Simulation summary

Q: What does PBEsol ΔSCF on r2SCAN+rVV10 geometries give for an N atom (in C6H20AlN3; bonded to H, 2 C and Al; donating an H bond to O; N-C 1.48 Å, N-Al 1.99 Å) of reacted Al(NMe2)3 (turned into C6H20AlN3 (with H2 from the slab, on O)) on SiO$_{2}$(0001) (α-quartz, 9.7 geminal silanols/nm²) (coverage 0.70 per nm²) (remark: its lab check passed, but had no case like this; other products may be lower)?
A: The N 1s core-level binding energy (CLBE, from the surface's pre-adsorption vacuum level, aligned to one measured peak) is 406.50 eV.

Task: estimate the PBEsol ΔSCF on r2SCAN+rVV10 geometries result for a surface N atom (bonded to 2 Si, and to C of the adsorbate; 0.3 Å below the adsorbate-free surface's top heavy atom) beside intact adsorbed Ru(EtCp)2 on clean β-Si$_{3}$N$_{4}$(0001) surface (coverage 0.67 per nm²) (remark: its lab check passed, but had no case like this; the surface is metastable, as it has a lower form; partly dissociated, with a bond stretched by over 18%).
Answer: N 1s core-level binding energy (CLBE, from the surface's pre-adsorption vacuum level, aligned to one measured peak) 403.03 eV and N 1s CLS relative to the substrate component 0.22 eV

Q: What does PBEsol ΔSCF on r2SCAN+rVV10 geometries give for an N atom (bonded to 2 H and C, and to Ti of the surface) of intact adsorbed MeNH2 on pristine TiN(100) (coverage 0.86 per nm²) (remark: its lab check passed, but had no case like this)?
A: The N 1s BE (vs. E$_{F}$, one-point calibration to experiment) is 400.82 eV and the N 1s CLS relative to the substrate component is 3.39 eV.

Task: estimate the PBEsol ΔSCF on r2SCAN+rVV10 geometries result for an N atom (bonded to 2 C and Al) of intact adsorbed Al(NMe2)3 on amorphous HfO2 with 6.7 OH per nm² (coverage 0.84 per nm²) (remark: its lab check passed, but had no case like this; one small patch, and a learned potential made the glass; at best metastable, as a reacted form is lower).
Answer: N 1s core-level binding energy (CLBE, from the surface's pre-adsorption vacuum level, aligned to one measured peak) 402.55 eV

Q: What does r2SCAN ΔSCF on r2SCAN+rVV10 geometries give for an N atom (bonded to 2 C and Ta; one of 3 alike) of intact adsorbed Ta(NMe2)5 on TaN(100) (cubic, clean, distorted) (coverage 0.65 per nm²) (remark: its lab check passed, but had no case like this; the thin slab distorts; the surface is metastable, as it has a lower form; partly dissociated, with a bond stretched by over 18%; the slab is probably too thin, so it may be 0.4 eV off; the hole is probably overscreened in this small cell; a charge-transfer final state, so the main line may lie higher)?
A: The N 1s BE (vs. E$_{F}$, one-point calibration to experiment) is 398.70 eV, the N 1s CLS relative to the substrate component is 0.28 eV and the core-hole screening contribution to the N 1s BE shift relative to the substrate signal is 1.32 eV.

Q: What does PBEsol ΔSCF on r2SCAN+rVV10 geometries give for a surface N atom (bonded to 3 Ga, and to Si of the adsorbate; level with the adsorbate-free surface's top heavy atom; one of 2 alike) beside reacted Si2H6 (split into H4Si2 (on N) and 2 × H (on Ga)) on bare GaN(10-10) (coverage 1.01 per nm²) (remark: its lab check passed, but had no case like this; other products may be lower)?
A: The N 1s core-level binding energy (CLBE, from the surface's pre-adsorption vacuum level, aligned to one measured peak) is 402.67 eV and the N 1s CLS relative to the substrate component is 0.59 eV.